[transition-state theory on r2SCAN+rVV10 (no better than guessing on published processes)] TiN(111) with a full O layer on the sites of the next N layer and one third of the O terminated by H, versus amorphous SiO2 (4.1 OH/nm²), initial uptake of MoCl5 after the inhibitor bis(dimethylamino)dimethylsilane (100 Pa; a full layer wherever it stays), precursor at 10 Pa (remark: this method missed its lab check on sticking probabilities; first steps on ideal surfaces, not a film's selectivity; one patch of a glass that a learned potential made; the slab has a lower form; this approach missed its lab check on selectivity; uptake on oxidised TiN is rough): log10 of the uptake rate on oxidised TiN over that on SiO2 (250 °C) = 6.8